HSE12s gives Ga3MoZr4 (#140) (at 4 GPa) a density of states within about 0.4 eV of the Fermi energy of 0.748 states/eV per atom.

GGA-PBEsol gives Sn3In3Co4 (#13) a density of states within about 0.4 eV of the Fermi energy of 0.683 states/eV per atom.

HSE gives Ir6NbTi5 (#71) a density of states within about 0.4 eV of the Fermi energy of 0.420 states/eV per atom.

Experimentally, unstrained Mn3Pt (cubic, Pm-3m) has an ordered moment of 3 μB (for Mn, 77 K). r²SCAN gives Mn3Pt (P-4m2) (+1.6% uniaxial strain along [100]) a density of states within about 0.4 eV of the Fermi energy of 0.617 states/eV per atom and a maximum atom-resolved spin moment of 3.515 Bohr magnetons.